{"formula": "tetragonal RuCuAl", "sg": "P4/nmm, no. 129", "xc": "DFT (r2SCAN)", "minimum optical phonon frequency ω_min at the Γ point (imaginary modes negative) [cm^-1]": 127.9}
{"formula": "tetragonal TaPtAl", "sg": "I4mm, no. 107", "xc": "hybrid DFT (HSE06)", "minimum optical phonon frequency ω_min at the Γ point (imaginary modes negative) [cm^-1]": 109.0}
{"formula": "tetragonal Sr4PtAu", "sg": "P4/mmm, no. 123", "xc": "hybrid DFT (HSE06)", "minimum optical phonon frequency ω_min at the Γ point (imaginary modes negative) [cm^-1]": 30.08}
{"formula": "monoclinic TaSeS", "sg": "P2/m, no. 10", "xc": "rVV10", "minimum optical phonon frequency ω_min at the Γ point (imaginary modes negative) [cm^-1]": 17.38}
{"formula": "orthorhombic InGa3PAs3", "sg": "Pmm2, no. 25", "xc": "PET-OMat-S (machine-learned potential)", "minimum optical phonon frequency ω_min at the Γ point (imaginary modes negative) [cm^-1]": 50.68}
{"formula": "orthorhombic ScBa2TaO6", "sg": "Amm2, no. 38", "xc": "PET-OMAD-S (machine-learned potential)", "remark": "doubtful", "minimum optical phonon frequency ω_min at the Γ point (imaginary modes negative) [cm^-1]": 33.29}
{"formula": "rhombohedral InGaNAs", "sg": "R3m, no. 160", "case": "-3% biaxial strain in (0001), no Poisson relaxation", "xc": "DFT-PBEsol", "minimum optical phonon frequency ω_min at the Γ point (imaginary modes negative) [cm^-1]": 21.59}
{"formula": "rhombohedral Al3B2NAs4", "sg": "R3m, no. 160", "case": "constrained to the Ga3B2NAs4 lattice", "xc": "DFT (r2SCAN)", "minimum optical phonon frequency ω_min at the Γ point (imaginary modes negative) [cm^-1]": 63.91}